Computed values

When In3KBr4 in Cmmm, No. 65 is calculated with PBEsol, the cell volume per atom is 34.6 A^3/atom.
We ran PBEsol on Co2VNbTi8 in I4/mmm, No. 139 (ε_biax = +3% in the (001) plane) and found that its cell volume per atom is 15.2 A^3/atom.
We ran r2SCAN on Mg2C3 in C2/m, No. 12 and found that its cell volume per atom is 10.8 A^3/atom.
We ran r²SCAN+rVV10 on HPbSeCl in C2/m, No. 12 (ε_biax = +1.5% in the (001) plane) and found that its cell volume per atom is 24.4 A^3/atom.
We ran r2SCAN on NiIr4 in R-3m, No. 166 and found that its cell volume per atom is 13.6 A^3/atom.
We ran r2SCAN on ZrSiC2 in P63mc, No. 186 and found that its cell volume per atom is 13.4 A^3/atom.
We ran PBEsol on CdZn3Cu2Ru2 in Fmmm, No. 69 (ε_biax = +1% in the (001) plane) and found that its cell volume per atom is 13.7 A^3/atom.
When BSiPN4 in R3, No. 146 (ε_biax = +3% in the (10-10) plane) is calculated with PBEsol, the cell volume per atom is 12.4 A^3/atom.
We ran PET-MAD-S 1.6 (machine-learned potential) on TaSn in Cmmm and found that its cell volume per atom is 23.0 A^3/atom.
When ZnAu2Al in P4/mmm is calculated with r2SCAN, the cell volume per atom is 15.8 A^3/atom.
When Al2ZnZr in P4/mmm, No. 123 is calculated with PBEsol, the cell volume per atom is 16.5 A^3/atom.
When Ba2AuCu in Fm-3m is calculated with SCAN, the cell volume per atom is 31.1 A^3/atom.